PET-OMAD-S (machine-learned potential) predicts that Ca2LiGe (F-43m) has a formation energy of -0.21 eV per atom.